DFT results

Task: estimate the AM05 result for ZnIr2Ga (space group Fm-3m) (at the lattice parameters of ZnCo2Ga).
Answer: theoretical energy gap 0.00 eV

Q: What does DFT-HSE06 give for Mg3Y2Lu (space group P4/mmm)?
A: The electronic density of states near the Fermi level (within about 0.2 eV) is 0.874 states/eV per atom, the polycrystalline shear modulus in the Voigt-Reuss-Hill approximation is 28.25 GPa, the polycrystalline Young's modulus (Hill) is 70.02 GPa, the elastic modulus C11 is 61.28 GPa, the elastic modulus C12 is 36.04 GPa and the elastic modulus C13 is 36.55 GPa.

Q: What does DFT-r2SCAN give for YCrF6 (space group R-3) ((0001) biaxial strain, ε_∥ = -4.5%, ε_⊥ = 0)?
A: The lowest optical-branch frequency at the BZ center (negative for an imaginary mode) is 85.66 cm-1.

Q: What does DFT-r2SCAN give for RbCdClBr2 (space group P21/m)?
A: The heat of formation is -1.61 eV atom⁻¹.

Q: What does mBEEF give for Mg5ZnO6 (space group P-4m2)?
A: The atomic volume is 14.4 Å³ per atom.

Q: What does GFN1-xTB (tight binding) give for In2Al2P3As (space group R3m) (+1.5% (0001) biaxial strain)?
A: The atomic volume is 24.5 Å³ per atom.

Task: estimate the OFR2 result for TiTa2Nb3N6 (space group P3m1).
Answer: atomic volume 10.6 Å³ per atom

Task: estimate the DFT-HSE06 result for VS (vanadium(II) sulfide) (space group P-6m2).
Answer: theoretical energy gap 0.00 eV

Task: estimate the DFT-HSE06 result for LiSrP (space group P4/nmm).
Answer: a 4.357 Å, lattice parameter c 6.827 Å, mass per unit volume 3.216 g/cm³ and average nearest-neighbor distance 2.786 Å

Q: What does DFT-r2SCAN give for K2BeO2 (space group I4/mmm) (remark: without LO-TO splitting)?
A: The highest phonon wavenumber at q = 0 (without LO–TO splitting) is 1466 cm-1.

Q: What does DFT-r2SCAN give for LaOH (space group R-3m)?
A: The atomic volume is 15.7 Å³ per atom.

Task: estimate the MACE-MPA-0 (machine-learned potential) result for Au6TeO6 (space group R-3).
Answer: lowest optical-branch frequency at the BZ center (negative for an imaginary mode) 39.17 cm-1

Task: estimate the DFT-HSE06 result for Ti3WCN3 (space group P4/mmm).
Answer: electronic density of states near the Fermi level (within about 0.2 eV) 0.373 states/eV per atom

Q: What does DFT-PBEsol give for Ba2AuAs (space group Fm-3m)?
A: The lowest optical-branch frequency at the BZ center (negative for an imaginary mode) is 55.66 cm-1, the average κ_L at 300 K is 0.832 W/mK and the direction-averaged lattice contribution to the thermal conductivity at 300 K with every element isotopically pure is 0.833 W/mK.

Q: What does DFT-r2SCAN give for AgInGeSe4 (space group I-4) (+1% [001] uniaxial strain)?
A: The E_strain is 0.225 meV atom⁻¹ and the uniaxial normal stress (compression negative) is 0.273 GPa.

Task: estimate the DFT (LDA) result for Pb4ZnS4Se (space group R3m).
Answer: heat of formation -0.46 eV atom⁻¹

Task: estimate the DFT-HSE06 result for CsRbBr2F2 (space group I4mm) (at 1 gigapascals).
Answer: theoretical energy gap 3.82 eV

Task: estimate the DFT-HSE06 result for TlNaS (space group P4/nmm).
Answer: theoretical lowest direct bandgap 1.926 eV

Q: What does DFT-r2SCAN give for Ti2WRu (space group Fm-3m)?
A: The atomic volume is 15.1 Å³ per atom.

Q: What does DFT-r2SCAN give for SrYZn2Ga2 (space group P-3m1)?
A: The atomic volume is 22.3 Å³ per atom.

Task: estimate the M11 result for AlAs (space group P42/mnm) (-3.6% uniaxial strain along [110]).
Answer: theoretical lowest direct bandgap 6.091 eV
Measurements on unstrained AlAs (zincblende, F-43m) find a smallest direct gap of 2.95 eV (300 K).

Q: What does DFT-r2SCAN give for TiW6Ga (space group Amm2) (remark: doubtful: the average over energy may be far from the value at the Fermi level itself, and can even change the other way)?
A: The electronic density of states near the Fermi level (within about 0.2 eV) is 0.634 states/eV per atom.

Q: What does DFT-HSE06 give for In4AlGaN6 (space group Pm) (-1% [100] uniaxial strain)?
A: The theoretical energy gap is 1.29 eV.

Q: What does DFT-r2SCAN give for Ti3VC2As2 (space group P3m1) (on the lattice of Ti3VC2Sb2)?
A: The average nearest-neighbor distance is 2.321 Å and the average first-shell bond length around the As site is 2.943 Å.

Q: What does r2SCAN+D4 give for Rb3KCu4O4 (space group Imm2) (remark: doubtful)?
A: The harmonic average of the effective mass of holes over crystal directions is 0.748 m₀.

Task: estimate the DFT-HSE06 result for KLi2SbS4 (space group I-42m) ([110]–[001] shear strain: +4.5%).
Answer: theoretical energy gap 3.27 eV

Q: What does MS2 give for LuCu2 (space group Fd-3m)?
A: The electronic density of states near the Fermi level (within about 0.2 eV) is 0.717 states/eV per atom.

Task: estimate the DFT-HSE06 result for ScNi4In (space group F-43m).
Answer: electronic density of states near the Fermi level (within about 0.2 eV) 0.519 states/eV per atom

Task: estimate the DFT-PBEsol result for Zr3AgZn2 (space group P4/mmm).
Answer: atomic volume 18.3 Å³ per atom

Task: estimate the DFT-PBEsol result for CsNa2SbS4 (space group I-42m).
Answer: incompressibility 21 GPa

Task: estimate the PET-OMAD-S+D3(BJ) (machine-learned potential) result for Al2B3N5 (space group Imm2) ((001) biaxial strain, ε_∥ = +2%, ε_⊥ = 0).
Answer: E_strain 11.59 meV atom⁻¹ and mean in-plane stress σ_∥ (positive = tensile) 12.04 GPa

Task: estimate the PET-OMat-S (machine-learned potential) result for Li2Na2SeTe (space group P4mm) (remark: without LO-TO splitting).
Answer: highest phonon wavenumber at q = 0 (without LO–TO splitting) 360 cm-1